According to TPSS, Ag1 Co1 O4 [Amm2, No. 38] (same cell size and shape as CoCuO$_{4}$) has a DOS within ~0.2 eV of E$_{F}$ of 0.614 states/eV per atom.